Calculated properties

1. Ca6Mg5Al intermetallic (Immm, #71): HSE06 (remark: doubtful: it includes the strain energy of another functional's geometry) ΔEf -0.09 eV per atom
2. strontium zinc antimonide Sr2ZnSb2 (Ibam, #72): HSE06 calculated width of the largest electronic gap close to EF 0.469 eV, calculated gap between the highest occupied and lowest unoccupied levels 0.469 eV
3. BiInO3 (Pnma), (001) surface, 5.6 Å film: MACE-MPA-0 (machine-learned potential) E_surf 0.47 J m⁻²
4. tungsten titanium tin sulfide WTiSn2S8 (C2/m, #12), Va_Sn^{0} defect, 24-atom supercell, referenced to the pure elements: HSE06 (remark: doubtful: it includes the strain energy of another functional's geometry) formation enthalpy 3.01 eV
5. beta-BeO, Sb_Be defect, site fraction 1/32: HSE06 length of lattice vector a 4.676 angstrom, c 2.707 angstrom, average bond length at the dopant site (4 nearest neighbors) 2.179 angstrom, per-atom volume change ΔV/V0 4.548 %
6. Ta2CoAl3 intermetallic (P6_3/mmc, #194): HSE03 density of states N(E) averaged over approximately EF ± 0.4 eV 0.543 states/eV per atom
7. zinc titanium niobium oxide ZnTiNb2O8 (P2, #3), Ti_Nb^{0} defect (4-fold site), 24-atom supercell, referenced to the pure elements: AM05 (remark: doubtful: it includes the strain energy of another functional's geometry) formation enthalpy 1.44 eV
8. tin telluride SnTe (P6_3/mmc, #194): PBEsol density of states N(E) averaged over approximately EF ± 0.2 eV 0.198 states/eV per atom, avg. Fermi velocity vF 6.653 10⁵ m/s